Computed values

1. interfacial O-vacancy–NH complex at the orthorhombic Hf0.5Zr0.5O2(100)/amorphous Al2O3 interface, 0.7 Å into the amorphous Al2O3 from interface 1: HSE06 (remark: one site in one model; shallow levels aren't counted) favoured charge state with the Fermi level at the valence band edge of orthorhombic Hf0.5Zr0.5O2 2 e, stable charge state with the Fermi level at the CBM of orthorhombic Hf0.5Zr0.5O2 0.00 e
2. O vacancy with added H and F near the interface of orthorhombic Hf0.5Zr0.5O2(100) on amorphous SiO2, 0.3 Å into the orthorhombic Hf0.5Zr0.5O2 from interface 1: HISS (remark: one site in one model; shallow levels aren't counted) favoured charge state with the Fermi level at the valence band edge of orthorhombic Hf0.5Zr0.5O2 2 e, stable charge state with the Fermi level at the CBM of orthorhombic Hf0.5Zr0.5O2 -2 e